Calculated properties

Formula & Symmetry & Case & Theory & Result \\
\hline
In5C3As & P63mc & - & SOGGA11 & density of electronic states g(E) within roughly 0.4 eV on either side of the Fermi level 0.143 states/eV per atom \\
cotunnite (lead chloride) & Pnma & +2.25% shear strain between [010] and [100] & DFT-r2SCAN & directionally averaged hole effective mass (harmonic mean) 1.847 m0; strain energy 0.963 meV atom⁻¹; shearing stress 0.513 GPa \\